[HSE06+D3] LaSc3H4I8 in Imm2: ΔE_mix vs. P63/mmc LaHI2 and P63/mmc ScHI2 = 27.80 meV/atom
[r²SCAN+D3(BJ)] alpha-lead(II) oxide in P4/nmm, Ag_{Pb}, 6.25% Ag-doped: net spin magnetization integrated over the cell = 1 μ_B, largest local spin magnetic moment μ_spin = 0.406 μ_B
[PET-OMat-S (machine-learned potential)] Hf10Ga6C(10-11) slab in P-31m, thickness t = 8.7 Å: γ_surf = 1.7 J m-2
[sX-LDA] K4AgCl5 in I4, (110) surface, 13.5 Å film: theoretical Eg = 4.4 eV
[r²SCAN+SOC] MgHgSe2 in P1, Li_{Hg} (site 1 of 2), sublattice concentration 1/8 (remark: doubtful: it includes the strain energy of another functional's geometry): ΔE_sub = -0.7 eV
[PBEsol+DMFT] tetracobalt nitride in Pm-3m: max. long-lived d moment (PM state) = 1.723 μ_B, largest unscreened (instantaneous) d-shell local moment = 1.916 μ_B
[HSE06 hybrid DFT] Ca2Hf3O8(100) slab in C2/m, thickness t = 15.7 Å (remark: doubtful: it includes the strain energy of another functional's geometry): γ_surf = 0.8 J m-2
[mBEEF] MgPd6Ga8, (10-11) film, about 12 Å thick (on the ordered crystal's own axes): DOS within ~0.2 eV of EF = 0.287 states/eV per atom
[r2SCAN meta-GGA] YbNi2P2(100) slab in I4/mmm, thickness t = 9.6 Å: E_vac − EF = 4.0 eV
[r2SCAN meta-GGA] Ta3Cr5N4 in P4mm, Mo_{Cr} (site 5 of 5), 20% Mo-doped (remark: doubtful): DOS within ~0.4 eV of EF = 0.295 states/eV per atom, spin polarization P close to the Fermi level = -12.08 %, net spin magnetization integrated over the cell = 1.565 μ_B, largest local spin magnetic moment μ_spin = 2.494 μ_B
[HSE03] MgNiIn in Pnma, (010) surface, 4.3 Å film (remark: doubtful: it includes the strain energy of another functional's geometry): γ_surf = 0.9 J m-2
[BLYP] CeRu2P2(100) slab in I4/mmm, thickness t = 4.0 Å: DOS within ~0.2 eV of EF = 1.363 states/eV per atom
[r²SCAN+D3(BJ)] MAX-phase Ti2GaC, Sn_{Ga}, sublattice concentration 1/8: ΔE_sub = -0.2 eV
[HSE06 hybrid DFT] Sr3CaN2H2 in R-3m: enthalpy of formation = -0.7 eV per atom
[r2SCAN meta-GGA] Rb2In2As2O in C2/m (remark: doubtful): directionally averaged hole effective mass (harmonic mean) = 0.481 m0
[PET-MAD-S 1.6+D3(BJ) (machine-learned potential)] MgBi2F12 in P-1 (remark: without LO-TO splitting): maximum zone-center phonon frequency (no LO-TO splitting) = 604 cm⁻¹